amorphous SiO2 with 4.1 F per nm², etch step (*O)3SiF + H2O(g) → (*O)2SiF(OH) + *OH (H2O breaking the Si-O back bond), at the Si that starts bonded to F at 1.56, O at 1.61, O at 1.62 and O at 1.64 Å, whose 1.62 Å bond breaks, 1.45 nm² cell
functional: HSE06-D3(BJ)//r²SCAN+rVV10
remark: one edge is a state of the slab's back; one patch of a glass that a learned potential made; one site of one small amorphous model; the surface is metastable, as it has a lower form
theoretical HOMO–LUMO gap of the thin slab before the step, including surface states: 7.63 eV
highest occupied level of the slab relative to the vacuum level before reaction: -9.82 eV
energy of the lowest unoccupied state of the initial slab, referenced to vacuum: -2.19 eV
theoretical energy gap Eg of the thin slab with its surface states at the transition state: 7.35 eV
theoretical thin-slab band gap including surface states with the products adsorbed: 7.64 eV

additional rhodium atom in an amorphous Si-rich SiN:H matrix with 13 atomic percent hydrogen, +1 charge state, average over supercells
functional: r²SCAN+rVV10 on r²SCAN geometries
remark: not checked against measurements; the glass is a bond-switching model; an electronic state is unsure; a lower path may be missing; the glass settles at the lowest site, which raises the barrier
migration barrier over 10 Å from the lowest-energy site: 3.24 eV

tetragonal Hf0.5Zr0.5O2:Ti (P42/nmc, Ti at 12.5% of cations), Hf14Zr14Ti4O64 SQS supercell, one configuration, matched to the polar phase's (111) plane at 0% biaxial strain, own lowest-energy orientation
functional: r²SCAN+rVV10
remark: this method missed its lab check; the tetragonal cell is distorted, and is tetragonal only on average
ΔE relative to the polar Pca2_1 film: 24.8 meV per formula unit

Al2SbAs [P-4m2], Ni on Al's site, an ordered alloy
functional: DFT-HSE06
Ni–As nearest-neighbour bond length for charge 0: 2.39 Å
displacement of Ni from the lattice site in charge state 0: 0.23 Å
Ni–As nearest-neighbour bond length for charge -1: 2.41 Å
displacement of Ni from the lattice site in charge state -1: 0.19 Å

the aqueous cleavage of the Si-Ge bond of Si(GeH3)(OH)2-GeH3 (a cluster model of SiGe) by OH⁻, 2 further explicit waters, etchant at 1 mol/L, associative path
functional: ωB97M-V/SMD//B3LYP-D4
remark: this method missed its lab check; ωB97M-V's barriers for Ge and SiGe are far above those from measured etch rates
ΔG‡(25 °C, largest rise from reactants or any earlier minimum): 51.9 kJ/mol
log10 of the Eyring rate constant per bond (s⁻¹) at 25 °C and 1 M etchant: 3.7
log10 of the bimolecular Eyring rate constant per bond (L mol⁻¹ s⁻¹, 25 °C, dilute limit): 7.9

the reaction MoF5* + H* → MoF4* + HF* on Mo/N-terminated β-Mo2N(001)
functional: harmonic transition-state theory on RPBE//rev-vdW-DF2
remark: the path's real top is probably higher; only an estimate, as no saddle converged
log10(kf/s⁻¹) at 200 °C, per site at unit coverages: -3.1
log10(kf/s⁻¹) at 300 °C, per site at unit coverages: -0.1
log10(kf/s⁻¹) at 400 °C, per site at unit coverages: 2.0

2D SnSiSe2 (SnS prototype), top Si+Se, bottom Sn+Se, with the polar displacement along the diagonal, on its own relaxed lattice
functional: r²SCAN+rVV10
remark: not checked against measurements; the gap closes away from the polar form, so it's sensitive to the k-mesh
energy referenced to the polar state: 106.72 meV per 4-atom cell

wurtzite AlN [P6_3mc], Ga-vacancy pair (Ga_Al–V_Al), charge -2, spin 1/2, about Cs symmetry, nucleus: N with 3 Al at 1.79 to 1.80 Å, 3.49 Å from the atom with the most spin
functional: PBEsol on HSE06 geometries
remark: rough, as it's sensitive to the k-mesh
isotropic ¹⁴N hfcc: 0.52 MHz
¹⁴N anisotropic hyperfine constant b (A∥ = a + 2b): 1.91 MHz

hydroxylated bixbyite Y2O3(111), with 3.1 bridging OH per nm², surface Y atom (bonded to 5 O, and to N of the adsorbate; 1.3 Å below the adsorbate-free surface's top heavy atom; one of 2 alike) beside the adsorbed product of the step O-H* + Ti(NMe2)4 → O-Ti(NMe2)3* + HNMe2, coverage 0.52 per nm²
functional: HSE06 ΔSCF on r²SCAN+rVV10 geometries
remark: its lab check passed, but had no case like this; the product may have lower forms; less sure for a transition metal in a compound
Y 3d5/2 binding energy shift relative to the substrate peak: 0.14 eV

cubic CoFe [Pm-3m], under (110)[1-11] shear, all other stress components relaxed
functional: DFT-PBEsol
small-strain shear modulus: 72 GPa

Pt diffusion along the coincidence interface of Cu(111) with N-terminated TiN(111), matched at 4:3 surface cells, rotated by 30°, TiN strained by -2.4% and -2.4%
functional: DFT-r2SCAN
remark: this method missed its lab check; an idealized interface
relative energy of substitutional Pt, referenced to the most stable Pt state there: 0.00 eV
relative energy of the substitutional Pt–vacancy pair on Cu sites, referenced to the most stable Pt state there: 0.24 eV

monoclinic HfO2, Si-Si pair (Si_Hf–Si_Hf), charge -1, spin 1/2, about C1 symmetry, nucleus: O with 1 Si at 1.68 Å and 2 Hf at 2.10 to 2.18 Å, 1.68 Å from the atom with the most spin
functional: DFT-HSE06
remark: this charge is never the stable one
¹⁷O hyperfine coupling (Axx + Ayy + Azz)/3: -49.8 MHz
¹⁷O anisotropic hfi parameter (A∥ − a)/2: -9.64 MHz
electric quadrupole interaction constant eQV_zz/h of O-17: -2.94 MHz
quadrupolar asymmetry parameter ηQ: 0.59
Voronoi atomic spin population ρ: 0.057 electrons
s contribution to the site's PAW-sphere spin magnetisation: 0.006 electrons